DFT results

S incorporated on the O sublattice next to Ga incorporated on the Si sublattice in α-quartz silica (P3_221) (charge +2, C1 symmetry) was studied in DFT (r2SCAN), where its bond length S-O (at the defect) equals 1.598 Å and its net spin moment equals 1 μB.